Computed values

Compound & Case & Method & Remark & Relative weight of the specified vibration in the band [%] \\
\hline
Si(001)-2×1 with adsorbed H on all spectator sites & band of the wag of GeH2 bonded to Ge and Si (mixed with the twist of GeH2 bonded to Ge and Si; bend of SiH bonded to three Si; one mode per cell) at the reacting site after the step Ge2H6(g) → Ge2H5* + H* (at the two atoms of one dimer (bare Si and bare Si)), 2.4 nm² cell & r2SCAN+rVV10 & the product may have lower forms & 50 \\
amorphous Si3N4 at surface coverages of 4.3 nm⁻² for NH2 and 4.3 nm⁻² for NH & band of the wag of NH2 bonded to Si (mixed with the rock of CH3 bonded to Si; the lower in wavenumber of 2 such; one mode per cell) at the reacting site after the step N-H* + SiMe3(NMe2) → N-SiMe3* + HNMe2, 1.2 nm² cell & r2SCAN+rVV10 & one small patch, and a learned potential made the glass; the product may have lower forms; less sure, as it couples to atoms that were held & 54 \\
α-cristobalite SiO2(101) with 4.9 single silanols per nm² & band of the In-O stretch of O bonded to Hf and In (one mode per cell) at the reacting site after the step Hf-O-H* + InMe3 → Hf-O-InMe2* + CH4 (earlier: HfCl4 binds at O-H and loses Cl as HCl, then H2O replaces the grafted group's Cl with OH, releasing HCl (three times)), 1.6 nm² cell & r2SCAN+rVV10 & the product may have lower forms; less sure, as it couples to atoms that were held & 66 \\
hydroxylated alpha-Al2O3 (0001) carrying 15.3 × 10¹⁴ bridging OH/cm² & band of the rock of CH3 bonded to Si (the 2nd highest in wavenumber of 3 such; 2 modes per cell) at the reacting site before the step O-SiMe3* + TiCl4 → O-TiCl3* + SiMe3Cl (earlier: SiMe3(NMe2) binds at O-H and loses NMe2 as HNMe2), 1.4 nm² cell & r2SCAN+rVV10 & - & 57 \\